DFT results

Task: estimate the r²SCAN result for SrCuCoF7 (strontium copper cobalt fluoride) (space group C2/c).
Answer: enthalpy of formation -2.67 eV atom⁻¹

Q: What does r²SCAN give for EuMg(SO4)2 (space group P-3)?
A: The volume per atom is 12.6 Å³ per atom.

Task: estimate the r²SCAN result for NaCaN (sodium calcium nitride) (space group P4_2/mmc).
Answer: volume per atom 18.5 Å³ per atom

Q: What does r²SCAN give for dinickel germanide (Ni2Ge) (space group P6_3/mmc)?
A: The net magnetic moment μ is 0.00 Bohr magnetons per atom.

Q: What does r²SCAN give for the Fe-Co compound FeCo7 (space group Fm-3m)?
A: The enthalpy of formation is -0.01 eV atom⁻¹.

Task: estimate the r2SCAN+rVV10 result for TaCS (space group P-3m1).
Answer: volume per atom 15.2 Å³ per atom

Q: What does r²SCAN give for Ba2IrNbO6 (space group Fm-3m)?
A: The exothermicity of the CO2 uptake reaction is 2.00 eV per molecule and the gravimetric CO2 uptake in the first step is 5.0 %.

Q: What does HSE06 give for TlAuI2 (thallium gold iodide) (space group I4/mcm)?
A: The calculated E_gap is 1.88 eV.

Q: What does GGA-PBE give for cubic dicalcium stannide (space group Fm-3m)?
A: The net magnetic moment μ is 0.00 Bohr magnetons per atom.

Task: estimate the r²SCAN result for barium hexafluorosilicate (BaSiF6) (space group R-3m).
Answer: density ρ 4.44 g cm⁻³, E_compound − E_competing phases -159 meV/atom and cohesive energy Ec 5.34 eV atom⁻¹
As measured, BaSiF6 (R-3m) has a density of 4.29 g/cm³ (rhombohedral).

Q: What does r²SCAN give for NaMnO2 (space group I-42d)?
A: The enthalpy of formation is -1.88 eV atom⁻¹.

Q: What does r2SCAN+rVV10 give for Na2(OH)2·3H2O (space group Cmm2)?
A: The volume per atom is 8.1 Å³ per atom.

Task: estimate the r²SCAN result for the Ca-Pd-Sn compound Ca3Pd8Sn3 (space group Pm-3m).
Answer: volume per atom 21.2 Å³ per atom

Task: estimate the HSE06 result for α-gallium oxyhydroxide.
Answer: calculated E_gap 5.57 eV
Experimentally, GaO(OH) (α, orthorhombic, Pnma) has an optical gap of 5.27 eV (direct allowed, sol-gel film on quartz annealed at 300 C, UV-VIS absorption).

Q: What does r²SCAN give for YCu6O8 (yttrium copper oxide) (space group Fm-3m)?
A: The enthalpy of formation is -1.25 eV atom⁻¹.

Task: estimate the r²SCAN result for Li6GeO (space group R-3m).
Answer: enthalpy of formation -0.91 eV atom⁻¹